When monoclinic ordered Mg0.5Zn0.5O in C2/m, no. 12 (-2% uniaxial deformation along [010]) is calculated with PBEsol on HSE06 bands + spin-orbit coupling, the μ_n (directional avg., T = 300 K) is 260.5 cm²/Vs, the μ_n (∥ stress, 300 K) is 256.6 cm²/Vs and the average electron mobility perpendicular to the stress at 300 K is 262.5 cm²/Vs.
We ran PBEsol on HSE06 bands + spin-orbit coupling on trigonal ordered AlAs0.5Sb0.5 in P3m1, no. 156 ((0001) in-plane biaxial strain of -0.5%) and found that its μ_n (directional avg., T = 300 K) is 3133 cm²/Vs, its average in-plane electron mobility at 300 K (strain plane) is 3338 cm²/Vs, its cross-plane electron mobility (normal to the strained plane, 300 K) is 2723 cm²/Vs, its one-third of the trace of the hole mobility tensor at 300 K is 677.7 cm²/Vs, its average hole mobility in the strained plane at 300 K is 930.7 cm²/Vs and its μ_h,⊥ (⊥ to strained plane, T = 300 K) is 171.8 cm²/Vs.